Calculated properties

Y3TlZnAsP3 [No. 160] was studied in rev-vdW-DF2 (remark: doubtful: it includes the strain energy of another functional's geometry), where its energy of mixing from Y3TlZnP4 and Y3TlZnAs4 in the P-43m structure equals -1.460 meV/atom.